DFT results

At the r2SCAN with HSE06's shift level, B₅₇N₃₈C₅ glass (2.523 g/cm3) (remark: a learned potential made the glass; this method failed a lab check: refractive index) shows a refractive index at 633 nm of 2.455.
According to HSE, Ge₂₂As₁₉Si₁₄S₃₈.₇Te₆.₃ glass (remark: a learned potential made the glass) has a calculated gap without tail states of 2.16 eV.
According to r²SCAN, 68.4SnO₂–31.6In₂O₃ glass (mol%) (remark: a learned potential made the glass) has a static dielectric constant of 14.7.
According to r²SCAN, amorphous W61Cu15B14Hf10 (remark: a learned potential made the glass) has a density of 15.78 g/cm³, a mean coordination of 12.1, a mean bond length of 2.760 Å and a formation energy of 0.231 eV/atom.